{"compound": "monoclinic VO2", "space_group": "C2/c", "system": "at T = 300 K", "method": "r²SCAN+U", "frequency below which heat is carried (50%) [cm-1]": 96, "frequency below which heat is carried (90%) [cm-1]": 242}
{"compound": "rhombohedral WS2", "system": "at T = 600 K", "method": "r²SCAN+rVV10", "frequency below which heat is carried (50%) [cm-1]": 109, "frequency below which heat is carried (90%) [cm-1]": 142}
{"compound": "monoclinic V2O5", "space_group": "C2/m", "system": "at T = 600 K", "method": "r²SCAN+rVV10", "frequency below which heat is carried (50%) [cm-1]": 87, "frequency below which heat is carried (90%) [cm-1]": 583}
{"compound": "SrTiIrO6", "space_group": "P312", "system": "at 600 K", "method": "DFT-r2SCAN", "frequency below which heat is carried (50%) [cm-1]": 53, "frequency below which heat is carried (90%) [cm-1]": 145}